formula & theory & remark & ΔE_seg (reference: most stable solute site in bulk Mo, negative = segregation favored) [eV] \\
\hline
GB diffusion of H in bcc Mo (along the Σ5(210)[001] STGB) & RPBE & the same calculation in r2SCAN missed its lab check & -0.83 \\